{"compound": "h-boron nitride", "space_group": "P63/mmc", "system": "-1.2% strain applied along the [1-100] axis", "method": "GFN1-xTB (tight binding)", "effective mass of electrons [m_e]": 0.71}
{"compound": "PbSbSe2I", "space_group": "C2/m", "system": "at 3 GPa", "method": "DFT-r2SCAN", "effective mass of electrons [m_e]": 0.26}
{"compound": "Mg2Zn5S4Se3", "space_group": "R3m", "method": "DFT-r2SCAN", "effective mass of electrons [m_e]": 0.19}
{"compound": "barium aluminum tantalate (Ba2AlTaO6)", "space_group": "Fm-3m", "method": "DFT-PBEsol", "effective mass of electrons [m_e]": 0.84}
{"compound": "BeZn4Se5", "space_group": "I-4", "system": "in the BeCd4Se5 lattice", "method": "DFT-PBEsol", "effective mass of electrons [m_e]": 0.09}
{"compound": "CH3N3O2Se", "space_group": "P-1", "method": "r2SCAN+D3(BJ)", "remark": "doubtful", "effective mass of electrons [m_e]": 3.48}
{"compound": "MgSnS3", "space_group": "R-3", "method": "BEEF-vdW", "effective mass of electrons [m_e]": 0.18}
{"compound": "Pb2Mg6Se4Te3S", "space_group": "Fmm2", "system": "-3% biaxial strain in the (001) plane, other dimensions held", "method": "DFT-r2SCAN", "effective mass of electrons [m_e]": 0.40}
{"compound": "La2YIn3Se6", "space_group": "C2/m", "method": "DFT-r2SCAN", "effective mass of electrons [m_e]": 0.74}
{"compound": "Cd3ZnS2Te2", "space_group": "Pmm2", "method": "LMBJ", "effective mass of electrons [m_e]": 0.19}
{"compound": "SnGeSi6", "space_group": "I-4", "system": "-1.2% (100) biaxial strain", "method": "DFT-PBEsol", "remark": "doubtful: the gap is so narrow that the bands may be inverted", "effective mass of electrons [m_e]": 0.26}
{"compound": "Be4FeSn", "space_group": "F-43m", "method": "AM05", "effective mass of electrons [m_e]": 0.18}
{"compound": "Li2AlGaSSe3", "space_group": "P1", "method": "TM", "effective mass of electrons [m_e]": 0.32}
{"compound": "LaSH", "space_group": "P-6m2", "method": "SCAN+rVV10", "effective mass of electrons [m_e]": 0.40}
{"compound": "Ba2LaTaO6", "space_group": "R-3", "system": "-1% biaxial strain in the (11-20) plane", "method": "DFT-PBEsol", "remark": "doubtful: the cells may differ in a second way, such as a distortion that only some of them made, so their differences needn't come from the stated change", "effective mass of electrons [m_e]": 0.74}
{"compound": "In3Al2P3As2", "space_group": "R3m", "method": "N12", "effective mass of electrons [m_e]": 0.08}
{"compound": "InSeBr", "space_group": "P3m1", "method": "WC", "effective mass of electrons [m_e]": 0.19}
{"compound": "chalcopyrite-type CuPN2", "system": "-1.6% strain applied along the [001] axis", "method": "WC", "effective mass of electrons [m_e]": 0.40}
{"compound": "In3ScO6", "space_group": "R-3", "method": "TPSS", "effective mass of electrons [m_e]": 0.25}
{"compound": "BaCaSbH", "space_group": "P63mc", "method": "DFT-r2SCAN", "remark": "doubtful", "effective mass of electrons [m_e]": 1.00}
{"compound": "CsBiSSe", "space_group": "R3m", "system": "+1.6% (0001) biaxial strain", "method": "DFT-PBEsol", "effective mass of electrons [m_e]": 0.19}
{"compound": "PbMg2Se2Te", "space_group": "Immm", "system": "uniaxially strained by +2.25% along [001], zero transverse strain", "method": "mTASK", "effective mass of electrons [m_e]": 0.15}
{"compound": "HgPbZn2S3Se", "space_group": "Cm", "method": "DFT-r2SCAN", "effective mass of electrons [m_e]": 0.30}
{"compound": "LiAgSc2Se4", "space_group": "I-4", "method": "r2SCAN+D3(BJ)", "effective mass of electrons [m_e]": 1.08}